DFT results

- A15 Ta3Sb(211) slab: r2SCAN surface energy 2.1 J/m2
- BaGa2SiSe6 (space group #1): r2SCAN ρ_calc 4.80 g/cm3, formation energy with respect to competing phases 2 meV atom⁻¹, E_coh per atom 3.81 eV per atom [measured: BaGa2SiSe6 (trigonal, R3): density 4.984 g/cm³ (calculated from X-ray cell)]
- Ba2TiS4 (space group Pnma): r2SCAN+rVV10 ρ_calc 3.92 g/cm3, formation energy with respect to competing phases -5 meV atom⁻¹, E_coh per atom 5.24 eV per atom
- NbS (space group P-6m2), wavelength: 633, thickness: 10: PBEsol, for the best-conducting or the mean polarisation lowest plasmon energy for the electric field along the most conductive direction or averaged over directions 1.81 eV
- CdBeS2 (space group #122): HSEsol calculated band-gap energy 3.5 eV
- zinc-blende ZnS: DD-r2SCANH with spin-orbit coupling calculated band-gap energy 3.9 eV [measured: band gap 3.54 eV (zincblende, 300 K, direct)]
- Nb3VS6 (space group #182): r2SCAN, with independent particles extinction coefficient k of the film at 365 nm 1.60, refractive index n of the film at 365 nm 3.18
- Mn4Fe3Al (space group #69): r2SCAN bulk modulus K 120 GPa
- CaHgZn2O4 (space group #121): r2SCAN E_form -1.6 eV per atom
- NaGaS2 (space group #122): r2SCAN's bands fitted to HSE06's (with spin-orbit coupling) bandgap of the input band structure (HSE06 with SOC) 3.80 eV
- Hf(CN2)2 (space group Pbcn), (001) surface: r2SCAN E_vac − E_VBM 6.3 eV
- Ac2MnO5 (space group #62), temperature: 300: Boltzmann equation in the hybrid HSE06 mean frequency-normalised phonon linewidth at 300 K from HSE06 Boltzmann transport 4.02 %, ratio of coherences' conductivity κC to total lattice thermal conductivity at 300 K (Boltzmann equation, HSE06) 29.66 %